Computed values

Task: estimate the CCSD(T)//ωB97X-D3(BJ) result for the gas-phase dissociative ionization e⁻ + nPrNH2 → CH3CH2CH2NH⁺ (rearranged) + H + 2 e⁻ (parent molecule: propylamine).
Answer: 0 K thermochemical limit for the reaction 9.45 eV

Task: estimate the r2SCAN+rVV10 result for a Cl atom (in Cl3Hf; bonded to Hf, and to La of the surface) of the adsorbed product of the step HfCl4 → HfCl3* + Cl* on clean hexagonal La2O3(0001) (0.83 nm⁻² coverage) (remark: the product may have lower forms).
Answer: interatomic distance between bonded Cl and Hf atoms 2.43 Å, chlorine–lanthanum bond distance to the surface 3.02 Å and z coordinate relative to the highest non-hydrogen atom of the slab without adsorbate 2.2 Å

Task: estimate the HSE06 result for a substitutional Fe impurity at the Sb site in rhombohedral Sb2Te3 (space group R-3m, no. 166) (remark: a further charge may be stable; this method missed its lab check).
Answer: most positive thermodynamically stable charge state 0.00 e and lowest charge state that is stable -1 e

Q: What does r2SCAN give for an O atom (bonded to 2 In and 2 Zn; to 2 In and 1 Zn without the defect; 2.85 Å from the defect) at an O vacancy holding one H (charge -1; as H on metal; the missing O was bonded to 2 In and 2 Zn; nearest metals In at 1.5 Å, In at 2.1 Å, Zn at 2.5 Å, Zn at 2.6 Å and Ga at 3.9 Å) in InGaZnO4 in a low-density amorphous state at 5.24 g/cm³ (remark: such values missed their lab check; a learned potential made the glass; metals trap two of the electrons, and in HSE06 such forms are almost never as stable as charge +1)?
A: The ¹⁷O quadrupolar coupling constant C_Q is 2.39 MHz and the asymmetry parameter of the nuclear quadrupole interaction is 0.39.

Task: estimate the PBE0-D3(BJ)//ωB97X-D3(BJ) result for the oxidative addition reaction Ru(CO)4 + NH3 → RuH(NH2)(CO)4 in the gas phase (remark: the same calculation in ωB97M-V missed its lab check on transition metals' reaction enthalpies).
Answer: reaction enthalpy ΔHr (298 K) -3.2 kJ mol⁻¹

Q: What does transition-state theory on r2SCAN+rVV10 give for tetrakis(dimethylamido)titanium adsorbed on a full inhibitor layer of acetic acid (bound by AcOH + NH2* → C2H3O2* + NH3; 4.3 per nm²) on a-Si3N4 with 4.3 NH2/nm² and 4.3 NH/nm² (A = 1.16 nm², P = 10 Pa) (remark: not checked against measurements; one patch of a glass that a learned potential made; the slab has a lower form; with estimated vibrations)?
A: The log10(equilibrium coverage) of the molecularly adsorbed species at 250 °C, as a fraction of sites and with reactions neglected is -7.3.

Q: What does rev-vdW-DF2 give for the TS for inward diffusion of O at Cu(100) (1.7 O atoms per nm², between the lowest-energy site up to 2.15 Å below the surface and the lowest-energy site 2.15–4.3 Å below it)?
A: The maximum displacement of the host atoms is 0.69 Å and the deformation energy E_def of the host lattice is 1.38 eV.

Q: What does transition-state theory on r2SCAN+rVV10 give for tetrakis(dimethylamido)hafnium adsorbed on a full inhibitor layer of ethanethiol (bound by EtSH → C2H5S* + ½ H2; 6.3 per nm²), less one molecule per cell, on bare (0001) face of ruthenium (cell footprint 1.57 nm²) (remark: not checked against measurements; with estimated vibrations)?
A: The log10 of the molecular desorption rate constant in s⁻¹ at 150 °C is 12.6.

Task: estimate the PBE0-D3(BJ) result for gaseous Al(SiMe3)Cl2.
Answer: dipole moment 3.17 D, E(HOMO) -7.47 eV, calculated HOMO/LUMO gap, ΔEH-L 5.90 eV, zero-point vibrational energy 301.2 kJ mol⁻¹, standard entropy S° at 298 K 465 J/(mol K) and harmonic wavenumber of the strongest infrared band 868 cm⁻¹

Q: What does r2SCAN+rVV10 give for single Fe atom on freestanding graphene with a H-terminated four-atom hole (one C and its three neighbours), one H on each of 6 rim atoms (at its adsorption site) (remark: this method missed its lab check)?
A: The vertical distance from the sheet midplane is 1.20 Å.

Task: estimate the BEEF-vdW on rev-vdW-DF2 geometries result for an ordered monolayer of the carboxylic acid C19H38O2 (R-COOH → RCOO* + ½ H2, R = octadecyl) on Au(111) (clean surface) (4.58 molecules per square nanometre, with 1 in the computational cell) (remark: this kind of calculation missed its lab check; such changes were mostly too negative; without the herringbone reconstruction).
Answer: work-function modification Δϕ due to the coating -0.60 eV

Task: estimate the r2SCAN result for SnTa3S6 (space group P63/mcm, no. 193) (r2SCAN-optimized geometry).
Answer: ρ₀λ product along a (constant mean free path approximation) 25.9 ×10⁻¹⁶ Ω m², (ρ₀λ)_c, constant mean free path 438 ×10⁻¹⁶ Ω m² and resistivity-mean free path product ρλ in the constant-λ approximation (from the orientationally averaged conductivity) 37.7 ×10⁻¹⁶ Ω m²